Computed values

Task: estimate the r2SCAN meta-GGA result for Ca2Pt2Bi in C2/c.
Answer: 5d-projected electron count per Pt site in the occupied bands 9.3, occupied Pt 5d band center relative to the Fermi level -3.09 eV, 6s-projected electron count per Bi site in the occupied bands 1.8, occupied Bi 6s band center relative to the Fermi level -11.52 eV, 6p-projected electron count per Bi site in the occupied bands 4.0 and occupied Bi 6p band center relative to the Fermi level -3.30 eV

Task: estimate the r2SCAN meta-GGA result for EuYSi4N7 in P63mc.
Answer: 5d-projected electron count per Eu site in the occupied bands 0.9, centre of gravity of the occupied Eu 5d states with respect to the top of the valence band -4.65 eV, 4f-projected electron count per Eu site in the occupied bands 7.0, centre of gravity of the occupied Eu 4f states with respect to the top of the valence band -0.15 eV, 4d-projected electron count per Y site in the occupied bands 1.3 and centre of gravity of the occupied Y 4d states with respect to the top of the valence band -5.52 eV

Q: What does r2SCAN meta-GGA give for monoclinic C$_4$Mn$_{17}$Si$_2$ in P2$_1$/m?
A: The 3d-projected electron count per Mn site in the occupied bands is 5.7, the occupied Mn 3d band center relative to the Fermi level is -2.75 eV, the 3p-projected electron count per Si site in the occupied bands is 3.4, the occupied Si 3p band center relative to the Fermi level is -4.19 eV, the 2p-projected electron count per C site in the occupied bands is 3.6 and the occupied C 2p band center relative to the Fermi level is -5.02 eV.

Task: estimate the r²SCAN+U result for monoclinic F$_4$Na$_2$OV in C2/c.
Answer: 3d-projected electron count per V site in the occupied bands 2.9, centre of gravity of the occupied V 3d states with respect to the top of the valence band -3.39 eV, 2p-projected electron count per O site in the occupied bands 4.6, centre of gravity of the occupied O 2p states with respect to the top of the valence band -3.20 eV, 2p-projected electron count per F site in the occupied bands 5.7 and centre of gravity of the occupied F 2p states with respect to the top of the valence band -4.48 eV

Task: estimate the r2SCAN meta-GGA result for tetragonal Co$_2$MnNNi in P4/mmm.
Answer: 2p-projected electron count per N site in the occupied bands 4.3 and occupied N 2p band center relative to the Fermi level -6.87 eV

Task: estimate the r2SCAN meta-GGA result for Cu2NiGaS4 in I-42m.
Answer: 4p-projected electron count per Ga site in the occupied bands 1.7, 3p-projected electron count per S site in the occupied bands 4.8 and occupied S 3p band center relative to the Fermi level -3.91 eV

Q: What does r2SCAN meta-GGA give for RuZn2Al in Immm?
A: The 4d-projected electron count per Ru site in the occupied bands is 7.9, the occupied Ru 4d band center relative to the Fermi level is -2.38 eV, the 3d-projected electron count per Zn site in the occupied bands is 9.9, the occupied Zn 3d band center relative to the Fermi level is -7.66 eV, the 3p-projected electron count per Al site in the occupied bands is 2.5 and the occupied Al 3p band center relative to the Fermi level is -4.43 eV.

Q: What does r²SCAN+rVV10 give for orthorhombic Bi$_2$CsRb$_2$Tl in Ibam?
A: The 6p-projected electron count per Tl site in the occupied bands is 1.8, the 6s-projected electron count per Bi site in the occupied bands is 1.8, the centre of gravity of the occupied Bi 6s states with respect to the top of the valence band is -9.82 eV, the 6p-projected electron count per Bi site in the occupied bands is 4.1 and the centre of gravity of the occupied Bi 6p states with respect to the top of the valence band is -0.91 eV.

Q: What does r2SCAN meta-GGA give for double perovskite Ba$_2$LuO$_6$Ru?
A: The 5p-projected electron count per Ba site in the occupied bands is 5.9, the centre of gravity of the occupied Ba 5p states with respect to the top of the valence band is -11.23 eV, the 5d-projected electron count per Lu site in the occupied bands is 1.4, the centre of gravity of the occupied Lu 5d states with respect to the top of the valence band is -3.30 eV, the 4f-projected electron count per Lu site in the occupied bands is 14 and the centre of gravity of the occupied Lu 4f states with respect to the top of the valence band is -2.32 eV.

Task: estimate the r2SCAN meta-GGA result for tetragonal Au$_2$IrY$_3$ in P4/mmm.
Answer: 4d-projected electron count per Y site in the occupied bands 2.1, occupied Y 4d band center relative to the Fermi level -2.71 eV, 5d-projected electron count per Ir site in the occupied bands 8.1, occupied Ir 5d band center relative to the Fermi level -2.47 eV, 5d-projected electron count per Au site in the occupied bands 9.6 and occupied Au 5d band center relative to the Fermi level -5.15 eV

Task: estimate the r2SCAN meta-GGA result for tetragonal Ba$_2$Nb$_4$O$_9$Ta in P4/mmm.
Answer: 2p-projected electron count per O site in the occupied bands 4.9 and occupied O 2p band center relative to the Fermi level -6.04 eV

Task: estimate the r2SCAN meta-GGA result for hexagonal Hg$_2$Ho in P6/mmm.
Answer: 5d-projected electron count per Ho site in the occupied bands 2.5, occupied Ho 5d band center relative to the Fermi level -2.36 eV, 5d-projected electron count per Hg site in the occupied bands 9.9 and occupied Hg 5d band center relative to the Fermi level -7.93 eV

Task: estimate the r²SCAN+rVV10 result for K3Sc3PaS8 in R-3m.
Answer: 3p-projected electron count per S site in the occupied bands 4.8 and centre of gravity of the occupied S 3p states with respect to the top of the valence band -3.75 eV

Q: What does r²SCAN+rVV10 give for tetragonal BiSc$_3$Te$_2$ in I4/mmm?
A: The 6s-projected electron count per Bi site in the occupied bands is 1.7, the occupied Bi 6s band center relative to the Fermi level is -11.65 eV, the 6p-projected electron count per Bi site in the occupied bands is 4.0, the occupied Bi 6p band center relative to the Fermi level is -3.08 eV, the 3d-projected electron count per Sc site in the occupied bands is 1.9 and the occupied Sc 3d band center relative to the Fermi level is -2.76 eV.

Q: What does r²SCAN+U give for K2PbNiF6 in Pmmn?
A: The 3d-projected electron count per Ni site in the occupied bands is 8.1, the centre of gravity of the occupied Ni 3d states with respect to the top of the valence band is -2.06 eV, the 2p-projected electron count per F site in the occupied bands is 5.7 and the centre of gravity of the occupied F 2p states with respect to the top of the valence band is -3.18 eV.

Q: What does r2SCAN meta-GGA give for KNaTeO3·3H2O in P31c, #159?
A: The 5p-projected electron count per Te site in the occupied bands is 2.0, the centre of gravity of the occupied Te 5p states with respect to the top of the valence band is -3.52 eV, the 2p-projected electron count per O site in the occupied bands is 5.1 and the centre of gravity of the occupied O 2p states with respect to the top of the valence band is -2.77 eV.